When a surface Ti atom (bonded to 3 N, and to 3 O of the adsorbate; 1.0 Å above the adsorbate-free surface's top heavy atom) beside intact adsorbed O3 on TiN(111), with a full layer of NH in the places of the next N (coverage 1.08 per nm²) is calculated with r2SCAN ΔSCF on r2SCAN+rVV10 geometries (remark: its lab check passed, but had no case like this; an idealized termination; at best metastable, as a reacted form is lower; a bond of the surface opens), the Ti 2p3/2 core-level shift with respect to the substrate line is 1.11 eV, the Ti 2p3/2 CLS in the initial-state approximation, relative to the substrate peak is 0.28 eV and the core-hole screening contribution to the Ti 2p3/2 BE shift relative to the substrate signal is 0.83 eV.
When the reaction H2O + SiH3(OH) → SiH2(OH)2 + H2 in aqueous solution (undissociated molecules at 1 mol/L in pure water, no explicit solvent) is calculated with LC-ωPBE-D3(BJ)/SMD//B3LYP-D4 (remark: checked against only a few measurements), the reaction free energy at 25 °C is -79.7 kJ mol⁻¹.
When a Si dangling bond (backed by three Si, a centre of the Pb family) with added Cl near the interface of SiO2 on strained Si0.75Ge0.25(110), lattice-matched in-plane to Si (1.0 Å into the Si0.75Ge0.25 from interface 1) is calculated with HISS (remark: one site in one model; shallow levels aren't counted; a lower structure may be missing), the lowest-energy charge state over the entire Si0.75Ge0.25 bandgap is 0.00 e.
We ran HISS on an Ag atom occupying a Zn lattice site neighboring a vacancy on the O sublattice in ZnO (net spin 0 μB at charge +1 and 1 μB at charge 0) (remark: one charge is never the lowest (negative U); such barriers missed their lab check, and real ones can be far lower) and found that its classical barrier for hole capture at charge state 0 (configuration-coordinate diagram) is 0.49 eV.